First-principles data

hydroxylated (-111) surface of monoclinic HfO2 with terminal and bridging OH coverages of 2.3 and 2.3 nm⁻², respectively, reaction MoCl5 → MoCl4* + Cl*, 1.31 nm² supercell, gas pressure 10 Pa
functional: transition-state theory on optB88-vdW//r²SCAN+rVV10
remark: r2SCAN+rVV10 missed its lab check on sticking probabilities; a higher saddle may lie on the way; an unconfirmed saddle; from a constrained structure, not a true saddle; includes a rearrangement of the surface; other bonds change too; the product can fall back, so it assumes a further step that takes 1 s; the saddle covers only part of the step; the saddle may be that of another motion
log10 of net reaction events per site per second at 150 °C, disregarding competing reactions: 3.8
log10 of net reaction events per site per second at 250 °C, disregarding competing reactions: 3.1
log10 of net reaction events per site per second at 350 °C, disregarding competing reactions: 2.5
log10 of net reaction events per site per second at 450 °C, disregarding competing reactions: 2.1